When Hf2 N5 Nb1 Ti2 (R-3m) (-1.2% biaxial strain in the (0001) plane) is calculated with GAM, the mean density of states in a window of roughly ±0.2 eV centred on EF is 0.368 states/eV per atom. We ran rev-vdW-DF2 on In2 S2 Te1 (R3m) (-0.75% uniaxial strain along [0001]) and found that its mean density of states in a window of roughly ±0.2 eV centred on EF is 0.281 states/eV per atom, its strain energy Es is 0.186 meV/atom and its stress along the uniaxial loading direction (positive for tension) is -0.238 GPa. We ran DFT-r2SCAN on Co1 Ni2 Pt12 (I4/m) (remark: doubtful: it includes the strain energy of another functional's geometry) and found that its formation enthalpy is -0.06 eV atom⁻¹. When Ba4 Ni1 (Pm-3m) is calculated with DFT (LDA) (remark: doubtful: it includes the strain energy of another functional's geometry), the formation enthalpy is 0.10 eV atom⁻¹.